First-principles data

Task: estimate the r2SCAN+rVV10 with HSE06 band edges result for aluminum(111) [Fm-3m] on magnesium ditelluride (100) [Pa-3], lattice match 2 (remark: this method failed a lab check: a barrier's change between two metals on one substrate).
Answer: Schottky barrier to the conduction band 1.39 eV and Schottky barrier to the valence band 0.350 eV

Task: estimate the r2SCAN+rVV10 with HSE06 band edges result for aluminum(100) [Fm-3m] on Ba$_2$ZnN$_2$(001) [I4/mmm] (remark: this method failed a lab check: a barrier's change between two metals on one substrate).
Answer: Schottky barrier to the conduction band 0.886 eV and Schottky barrier to the valence band 0.298 eV

Task: estimate the r2SCAN+rVV10 with HSE06 band edges result for molybdenum phosphide (10-10) [P-6m2] on ScAlN$_2$(010) [Pmc2$_1$] [wurtzite (10-10)] (remark: this method failed a lab check: a barrier's change between two metals on one substrate).
Answer: Schottky barrier to the conduction band 1.09 eV and Schottky barrier to the valence band 3.12 eV

Task: estimate the r2SCAN+rVV10 with HSE06 band edges result for Nb(110) on MgO(001) (rock salt structure).
Answer: Schottky barrier to the conduction band 2.63 eV